We ran r2SCAN+rVV10 on a surface Mo atom (bonded to H and 10 Mo, and to As of the adsorbate; level with the adsorbate-free surface's top heavy atom) beside reacted AsH3 (split into As (on Mo) and 3 × H (on Mo)) on pristine molybdenum (110) substrate (coverage 0.89 × 10¹⁴ cm⁻²) (remark: other products may be lower) and found that its Mo–H bond length is 2.01 angstrom, its min. Mo-Mo bond distance is 2.68 angstrom, its Mo-Mo bond length (max) is 3.28 angstrom and its interatomic distance of the Mo-As bond (substrate to adsorbate) is 2.50 angstrom.